Simulation summary

[DFT (r2SCAN)] HgBeSe2 (I-42d): cV(298 K) = 0.243 kJ/(kg K)
[r²SCAN+rVV10 and r²SCAN] MgHg2Se2S (Cmc2_1): electron Fröhlich parameter αe = 0.573, polaron binding energy for electrons = 12 meV, polaron mass for electrons = 0.11 mₑ, Fröhlich electron-phonon coupling parameter for holes = 1.36, hole polaron binding energy = 28 meV, effective LO phonon energy ħω_LO = 21 meV